formula  functional  formation energy [eV per atom]  observed
Cl1 Na1  PBEsol  -1.9  formation enthalpy -411.4 kJ/mol (298 K)